[transition-state theory on HSE06-D3(BJ)//r²SCAN+rVV10 with a CCSD(T) cluster correction] α-cristobalite SiO2(101) at a hydroxyl coverage of 4.9 nm⁻² (one OH per silanol Si), reaction O-AlMeCl* + H2O → O-AlMe(OH)* + HCl (co-reactant's ligand exchange; following O-H* + AlMe2Cl → O-AlMeCl* + CH4; the grafted Al is bonded to one O and one OH of the surface), simulation cell of area 1.63 nm² (remark: r2SCAN+rVV10 missed its lab check on barriers; a higher saddle may lie on the way): log_10 k(400 °C) for barrier crossing by the adsorbed reactant (k in s⁻¹) = 2.1